Simulation summary

Calculations on substitutional Ti on the Hf site neighboring N in an interstitial position (Ti_Hf–N_i) in baddeleyite-type hafnium dioxide (charge +2, spin 1/2, about C1 symmetry, nucleus: O with 4 Hf at 2.08 to 2.26 Å, 2.46 Å from the atom with the most spin) with HSE06 yield an isotropic part of the ¹⁷O hyperfine tensor of -10.6 MHz, an A_dip(¹⁷O) (A∥ = A_iso + 2A_dip) of -2.87 MHz, a ¹⁷O nuclear quadrupole coupling e²Qq/h of -1.15 MHz, a η_EFG of 0.45, a spin density integrated over the atom's Voronoi cell of 0.015 electrons and a local s-channel spin population (PAW-sphere projection) of 0.001 electrons.
With DD-PBE0 on HSE06 geometries, we obtain for substitutional Al on the Zr site neighboring substitutional N on the O site (Al_Zr–N_O) in ordered Hf0.5Zr0.5O2 in No. 7 (polar orthorhombic phase, Hf and Zr in alternate (001) planes, charge +3, spin 1/2, on the O site with 1 Hf and 2 Zr at a mean 2.11 Å, about C1 symmetry, nucleus: O with 1 N at 1.35 Å and 2 Hf at 2.22 to 2.30 Å, 1.35 Å from the atom with the most spin) an isotropic part of the ¹⁷O hyperfine tensor of -11.5 MHz, an A_dip(¹⁷O) (A∥ = A_iso + 2A_dip) of -22.5 MHz, a ¹⁷O nuclear quadrupole coupling e²Qq/h of -13.1 MHz and a spin density integrated over the atom's Voronoi cell of 0.122 electrons.
Calculations on substitutional Hf on the Al site neighboring substitutional Si on the Al site (Hf_Al–Si_Al) in theta-aluminium oxide (charge -1, spin 1/2, on the Al site with 4 O at a mean 1.77 Å and the Al site with 6 O at a mean 1.93 Å, about Cs symmetry, nucleus: O with 4 Al at 1.81 to 1.99 Å, 4.21 Å from the atom with the most spin, mean of 2 alike) with PBEsol on HSE06 geometries yield an isotropic part of the ¹⁷O hyperfine tensor of -23.9 MHz, an A_dip(¹⁷O) (A∥ = A_iso + 2A_dip) of -1.81 MHz, a ¹⁷O nuclear quadrupole coupling e²Qq/h of -0.85 MHz and a spin density integrated over the atom's Voronoi cell of 0.020 electrons.
Calculations on substitutional Hf on the Zr site neighboring substitutional N on the O site (Hf_Zr–N_O) in monoclinic zirconium oxide (charge +2, spin 1/2, on the O site with 3 Zr at a mean 2.09 Å, about C1 symmetry, nucleus: O with 1 Hf at 2.13 Å and 3 Zr at 2.14 to 2.29 Å, 2.61 Å from the atom with the most spin) with PBEsol on HSE06 geometries yield an isotropic part of the ¹⁷O hyperfine tensor of -2.39 MHz, an A_dip(¹⁷O) (A∥ = A_iso + 2A_dip) of -2.32 MHz, a ¹⁷O nuclear quadrupole coupling e²Qq/h of -0.85 MHz and a spin density integrated over the atom's Voronoi cell of 0.013 electrons.